Computed values

compound  case  method  remark  smallest bonded Ga–O distance [Å]  max. Ga-O bond distance [Å]  length of the Ga-O bond to the adsorbed species [Å]
bare amorphous InGaZnO4  surface Ga atom (bonded to 3 O, and to O of the adsorbate; 2.0 Å below the adsorbate-free surface's top heavy atom) beside intact adsorbed CO2, coverage 0.86 per nm²  r2SCAN+rVV10  one small patch, and a learned potential made the glass; a bond of the surface opens  1.79  1.89  1.85